cubic ordered Hf<sub>0.5</sub>Zr<sub>0.5</sub>V<sub>2</sub> (space group F-43m), manganese replacing hafnium (Mn<sub>Hf</sub>), on 1 of 4 sublattice sites
functional: PBEsol+DMFT
largest lasting moment of a d shell in the paramagnet: 1.827 μB
largest instantaneous moment of a d shell: 2.810 μB